Computed values

We ran GGA-PBEsol on NaCl (Fm-3m) (in shear on (001) along [110], other stresses relaxed) and found that its true shear stress at a shear strain of 21% is 2.07 GPa, its true shear stress at a shear strain of 24.5% is 2.23 GPa, its true shear stress at a shear strain of 28% is 2.32 GPa, its true shear stress at a shear strain of 31.5% is 2.32 GPa and its true shear stress at a shear strain of 35% is 2.25 GPa.
When the cobalt silicide CoSi (P2_13, no. 198) (B20 structure, relaxed shear on (001) along [010]) is calculated with r²SCAN, the true shear stress at a shear strain of 16.4% is 16.8 GPa, the true shear stress at a shear strain of 17.5% is 16.6 GPa and the true shear stress at a shear strain of 21% is 12.5 GPa.
When Co (Fm-3m, no. 225) (fully relaxed (111)[1-10] shear deformation) is calculated with r²SCAN, the true shear stress at a shear strain of 12.2% is 5.00 GPa and the true shear stress at a shear strain of 14% is 1.13 GPa.
When the gallium arsenide GaAs (F-43m, no. 216) (fully relaxed (111)[1-10] shear deformation) is calculated with RPBE, the true shear stress at a shear strain of 21% is 5.44 GPa, the true shear stress at a shear strain of 24.5% is 5.83 GPa, the true shear stress at a shear strain of 28% is 6.05 GPa, the true shear stress at a shear strain of 29.9% is 6.06 GPa, the true shear stress at a shear strain of 31.5% is 6.05 GPa and the true shear stress at a shear strain of 33.2% is 5.98 GPa.
When the Cu-Al compound CuAl2 (I4/mcm, no. 140) (C16 phase, pure shear stress on the (110) plane in the [1-11] direction) is calculated with GGA-PBEsol, the true shear stress at a shear strain of 1.4% is 0.74 GPa, the true shear stress at a shear strain of 3.5% is 1.71 GPa, the true shear stress at a shear strain of 7% is 3.25 GPa, the true shear stress at a shear strain of 10.5% is 4.32 GPa, the true shear stress at a shear strain of 14% is 5.77 GPa and the true shear stress at a shear strain of 17.5% is 6.78 GPa.
When the iridium oxide IrO2 (P4_2/mnm, no. 136) (rutile structure, shear on the (010) plane in the [001] direction, remaining stresses relaxed to zero) is calculated with GGA-PBEsol, the true shear stress at a shear strain of 42% is 35.2 GPa.
When the Zr-Al compound ZrAl3 (I4/mmm, no. 139) (D0₂₃ structure, (001)[010] shear, all other stresses relaxed) is calculated with r²SCAN, the true shear stress at a shear strain of 1.4% is 1.30 GPa, the true shear stress at a shear strain of 3.5% is 3.23 GPa, the true shear stress at a shear strain of 7% is 6.31 GPa, the true shear stress at a shear strain of 10.5% is 9.05 GPa, the true shear stress at a shear strain of 14% is 11.2 GPa and the true shear stress at a shear strain of 17.5% is 12.8 GPa.
When the cobalt silicide CoSi2 (Fm-3m, no. 225) (fluorite type, negative pressure of −2 GPa, shear on (001) toward [110], other stresses free to relax, stress and strain taken from the dilated cell) is calculated with r²SCAN, the true shear stress at a shear strain of 1.4% is 1.39 GPa, the true shear stress at a shear strain of 3.5% is 3.50 GPa, the true shear stress at a shear strain of 7% is 6.78 GPa and the true shear stress at a shear strain of 10.5% is 9.28 GPa.
We ran GGA-PBEsol on the zinc oxide ZnO (P6_3mc, no. 186) (wurtzite phase, sheared on the (0001) plane in the [1-100] direction at a fixed pressure of −2 GPa, remaining stresses relaxed, stress and strain measured from the hydrostatically loaded crystal) and found that its true shear stress at a shear strain of 21% is 6.80 GPa, its true shear stress at a shear strain of 24.5% is 7.52 GPa, its true shear stress at a shear strain of 28% is 8.06 GPa, its true shear stress at a shear strain of 31.5% is 8.41 GPa, its true shear stress at a shear strain of 33.3% is 8.44 GPa and its true shear stress at a shear strain of 35% is 8.42 GPa.
When the zinc sulfide ZnS (P6_3mc, no. 186) (WZ, (0001)[1-100] shear loading, other σij = 0) is calculated with GGA-PBEsol, the true shear stress at a shear strain of 1.4% is 0.40 GPa, the true shear stress at a shear strain of 3.5% is 1.00 GPa, the true shear stress at a shear strain of 7% is 1.96 GPa, the true shear stress at a shear strain of 10.5% is 2.86 GPa, the true shear stress at a shear strain of 14% is 3.67 GPa and the true shear stress at a shear strain of 17.5% is 4.36 GPa.
We ran r²SCAN on an ordered alloy with O substituting for 1 of 8 N atoms in aluminum nitride AlN (P6_3mc, no. 186) (wurtzite, neutral Al8N7O cell (Cm), shear on the (10-10) plane in the [-12-10] direction, other stresses relaxed) (remark: the cell distorts with no load, and only one orientation of that was followed) and found that its true shear stress at a shear strain of 1.4% is 1.49 GPa, its true shear stress at a shear strain of 3.5% is 3.81 GPa, its true shear stress at a shear strain of 7% is 7.54 GPa, its true shear stress at a shear strain of 10.5% is 10.9 GPa, its true shear stress at a shear strain of 14% is 13.8 GPa and its true shear stress at a shear strain of 17.5% is 16.1 GPa.
We ran r²SCAN on Si (P6_3/mmc, no. 194) (hexagonal-diamond structure, in shear on (0001) along [2-1-10], other stresses relaxed) and found that its true shear stress at a shear strain of 1.4% is 0.76 GPa, its true shear stress at a shear strain of 3.5% is 1.89 GPa, its true shear stress at a shear strain of 7% is 3.76 GPa, its true shear stress at a shear strain of 10.5% is 5.57 GPa, its true shear stress at a shear strain of 14% is 7.26 GPa and its true shear stress at a shear strain of 17.5% is 8.71 GPa.
We ran GGA-PBEsol on the strontium fluoride SrF2 (Fm-3m, no. 225) (fluorite, sheared on the (001) plane in the [100] direction, all other stresses relaxed to zero) and found that its true shear stress at a shear strain of 21% is 6.49 GPa and its true shear stress at a shear strain of 24.5% is 7.43 GPa.
We ran r²SCAN on the titanium boride TiB2 (P6/mmm, no. 191) (AlB2 structure, sheared on the (0001) plane in the [1-100] direction, all other stresses zero) and found that its true shear stress at a shear strain of 1.4% is 3.72 GPa, its true shear stress at a shear strain of 3.5% is 9.23 GPa, its true shear stress at a shear strain of 7% is 18.0 GPa, its true shear stress at a shear strain of 10.5% is 26.0 GPa, its true shear stress at a shear strain of 14% is 32.7 GPa and its true shear stress at a shear strain of 17.5% is 38.2 GPa.
When the molybdenum sulfide MoS2 (P6_3/mmc, no. 194) (2H, relaxed (pure) shear in the (0001)[2-1-10] system) is calculated with rev-vdW-DF2, the true shear stress at a shear strain of 1.4% is 0.22 GPa, the true shear stress at a shear strain of 3.5% is 0.50 GPa, the true shear stress at a shear strain of 5.2% is 0.63 GPa, the true shear stress at a shear strain of 6.1% is 0.66 GPa, the true shear stress at a shear strain of 7% is 0.67 GPa and the true shear stress at a shear strain of 7.9% is 0.65 GPa.
When the vanadium silicide VSi2 (P6_222, no. 180) (C40 phase, pure shear stress on the (0001) plane in the [-12-10] direction) is calculated with r²SCAN, the true shear stress at a shear strain of 1.4% is 2.05 GPa, the true shear stress at a shear strain of 3.5% is 5.10 GPa, the true shear stress at a shear strain of 7% is 10.1 GPa, the true shear stress at a shear strain of 10.5% is 14.9 GPa, the true shear stress at a shear strain of 14% is 19.3 GPa and the true shear stress at a shear strain of 17.5% is 22.7 GPa.